{"compound": "GaAs", "space_group": "F-43m, no. 216", "system": "Ni_Ga substitutional defect at a 90° Shockley partial with Ga core, Burgers vector 1/6⟨112⟩, line along ⟨110⟩, glide plane (111), core structure: glide set, with the double-period reconstruction, one defect per 16.0 Å of line", "method": "r²SCAN", "remark": "this method missed its lab check in Si", "binding energy to the dislocation (positive if they attract, Fermi level 0.21 eV above the valence band) [eV]": 1.04, "binding energy to the dislocation (positive if they attract, Fermi level 0.82 eV above the valence band) [eV]": 0.24}